- a-InGaZnO4 (cooling rate 3 K/ps), Zn atom (bonded to 4 O; 3.34 Å from the defect) at interstitial H (charge -1; as H on metal; nearest metals Zn at 1.7 Å, Ga at 1.8 Å, Ga at 3.0 Å, Zn at 3.3 Å and Ga at 3.3 Å): HSE06 on r²SCAN geometries (remark: such values missed their lab check; a learned potential made the glass; usually not the lowest form at this charge; includes a lasting rearrangement of the glass) C_Q (e²qQ/h) of ⁶⁷Zn 23.6 MHz
- amorphous oxide with a metal composition of In:Ga:Zn = 1:1:4, Zn atom (bonded to 5 O; 2.67 Å from the defect) at an O vacancy holding two H (charge +2; as one H on metal and a hydroxyl; the missing O was bonded to 2 Ga and 1 Zn; nearest metals Ga at 1.8 Å, Zn at 1.9 Å, Ga at 2.0 Å, Ga at 3.2 Å and Ga at 3.4 Å): r²SCAN (remark: such values missed their lab check; a learned potential made the glass) C_Q (e²qQ/h) of ⁶⁷Zn 8.9 MHz, ηQ 0.69
- amorphous oxide with a metal composition of In:Ga:Zn = 1:3:6, Zn atom (bonded to 4 O at 1.88 to 2.02 Å), quenched structure 4, no defects: LAK on r²SCAN geometries (remark: such values missed their lab check; a learned potential made the glass) C_Q (e²qQ/h) of ⁶⁷Zn 14.2 MHz
- amorphous In-Zn mixed oxide with a molar In-to-Zn ratio of 1:3, Zn atom (neighbours O at 1.93, 1.94 and 2.04 Å; H at 1.59 Å; nearest metal Zn at 2.64 Å; 1.59 Å from the defect) at an O vacancy holding two H (charge 0; as two H on metals; the missing O was bonded to 2 In and 2 Zn; nearest metals Zn at 1.9 Å, Zn at 2.3 Å, In at 2.4 Å, In at 2.6 Å and Zn at 2.7 Å): LAK on r²SCAN geometries (remark: such values missed their lab check; a learned potential made the glass; includes a lasting rearrangement of the glass) C_Q (e²qQ/h) of ⁶⁷Zn 18.3 MHz, ηQ 0.79
- amorphous Ga-Zn mixed oxide with a molar Ga-to-Zn ratio of 1:5, Zn atom (bonded to 4 O; 3.86 Å from the defect) at an O vacancy (charge +2; the missing O was bonded to 4 Zn; nearest metals Zn at 2.4 Å, Zn at 2.5 Å, Zn at 2.5 Å, Zn at 2.7 Å and Zn at 3.6 Å): HSE06 on r²SCAN geometries (remark: such values missed their lab check; a learned potential made the glass) C_Q (e²qQ/h) of ⁶⁷Zn 23.3 MHz
- amorphous Ga-Zn mixed oxide with a molar Ga-to-Zn ratio of 1:2, Zn atom (bonded to 4 O; 3.98 Å from the defect) at interstitial H (charge -1; as H on metal; nearest metals Zn at 1.6 Å, Zn at 1.8 Å, Ga at 2.8 Å, Ga at 2.9 Å and Ga at 3.1 Å): HSE06 on r²SCAN geometries (remark: such values missed their lab check; a learned potential made the glass; usually not the lowest form at this charge) C_Q (e²qQ/h) of ⁶⁷Zn 23.6 MHz
- amorphous oxide with a metal composition of In:Ga:Zn = 3:1:2, Zn atom (bonded to 4 O at 1.90 to 2.05 Å) (the lower in coupling of 2 such), quenched structure 4, no defects: r²SCAN with semicore states (remark: such values missed their lab check; a learned potential made the glass; the sign means little, as η is near 1) C_Q (e²qQ/h) of ⁶⁷Zn 19.5 MHz